## CuInSb in P3m1, no. 156
DFT-r2SCAN results
volumetric mass density: 7.343 g cm⁻³
average nearest-neighbor distance: 2.662 Å
unit-cell parameter a: 4.214 Å
c-axis length: 4.414 Å
average of the 6 shortest interatomic distances from the Cu site: 2.692 Å

## Sc$_4$Sb$_3$S in Cmmm, no. 65
DFT-r2SCAN results
volumetric mass density: 5.094 g cm⁻³
average nearest-neighbor distance: 2.819 Å
unit-cell parameter a: 8.128 Å
lattice constant b: 11.45 Å
c-axis length: 4.042 Å
average of the 6 shortest interatomic distances from the Sb site: 2.894 Å